Formula; Case; Functional; Remark; Core-level C 1s binding-energy shift (relative to C bonded to H, O and C in gaseous butanal) [eV]; Initial-state part of the C 1s shift (relative to C bonded to H, O and C in gaseous butanal) [eV]; Final-state (screening) part of the C 1s shift (relative to C bonded to H, O and C in gaseous butanal) [eV]
amorphous SiO2 with 4.1 F per nm²; "C atom (in C4H8O; bonded to H, O and C, and to O of the surface) of reacted butanal (inserted into a surface Si-O bond), coverage 0.69 per nm²"; r²SCAN ΔSCF on r²SCAN+rVV10 geometries; "not checked against measurements; one small patch, and a learned potential made the glass; the surface is metastable, as it has a lower form; other products may be lower"; 0.56; 1.84; -1.28